DFT results

C5H3BrO2 [P2_1/c] | r2SCAN+rVV10 | electron mass (along a): 1.8 m_e | electron mass (along b): 2.6 m_e
Eu(SCN)2 [C2/c] | r2SCAN | electron mass (along b): 1.2 m_e | electron mass (at 9° from the normal to the bc plane): 2.1 m_e | electron mass (at 9° from c): 4.7 m_e
LaMg2H7 [P4_12_12] | r2SCAN | electron mass (in the ab plane): 1.2 m_e | electron mass (along c): 2.0 m_e
Tl2VF5 [C2/c] | r2SCAN+U | electron mass (along b): 14 m_e | electron mass (along a): 15 m_e
CsNi(CN)2Br [I4/mmm] | r2SCAN | electron mass (in the ab plane): 28 m_e | electron mass (along c): 2.9 m_e
K2Cu4Sc4S9 [C2/m] | r2SCAN | electron mass (along b): 0.42 m_e | electron mass (along a): 2.6 m_e
Na2PbZnF8 [Cmmm] | r2SCAN | electron mass (along a): 0.81 m_e | electron mass (along c): 1.2 m_e | electron mass (along b): 1.4 m_e
CsNaPbCl6 [P312] | r2SCAN+rVV10 | electron mass (in the ab plane): 3.1 m_e | electron mass (along c): 2.1 m_e